Simulation summary

HSE06 run on MoSSe, atomically thin sheet, +1% biaxial strain in its plane finished: calculated smallest direct gap = 1.911 eV